DFT results

Within r²SCAN+rVV10, tricarbonyl(2,3-dimethylbutadiene)ruthenium adsorbed on a full inhibitor layer of bis(dimethylamino)dimethylsilane (bound by SiMe2(NMe2)2 → SiC6H17N2* + ½ H2; 1.9 per nm²) on clean Ru(0001) surface (1.57 nm² cell) is found to have a d_min(O_molecule–H_inhibitor) of 2.51 Å, a precursor Ru height relative to the top of the undisturbed layer (highest heavy atom) of 1.5 Å and a total Bader charge of the adsorbed molecule of -0.03 e.
Tricarbonyl(trimethylenemethane)ruthenium adsorbed on a full inhibitor layer of bis(dimethylamino)dimethylsilane (bound by SiMe2(NMe2)2 → SiC6H17N2* + ½ H2; 2.0 per nm²) on clean Mo(110) surface (1.54 nm² cell) was studied in r²SCAN+rVV10 (remark: it binds more strongly between the inhibitors), where its d_min(O_molecule–H_inhibitor) equals 2.56 Å, its precursor Ru height relative to the top of the undisturbed layer (highest heavy atom) equals 1.8 Å and its total Bader charge of the adsorbed molecule equals -0.03 e.
Within r²SCAN+rVV10, Mo(CO)6 adsorbed on a full inhibitor layer of butylphosphonic acid (bound by BuPO3H2 → PC4H10O3* + ½ H2; 5.4 per nm²), less one molecule per cell, on clean W(110) surface (1.48 nm² cell) (remark: the reference layer relaxed to a lower form) is found to have a d_min(O_molecule–H_inhibitor) of 2.51 Å, a precursor Mo height relative to the top of the undisturbed layer (highest heavy atom) of 2.1 Å and a total Bader charge of the adsorbed molecule of -0.20 e.